Calculations on CrTiCN (Cm) ((001) biaxial strain, ε = +3.6%) with LDA yield a N(E) within ~0.4 eV of E<sub>F</sub> of 0.504 states/eV per atom and a highest spin magnetic moment among all atomic sites of 1.676 μB.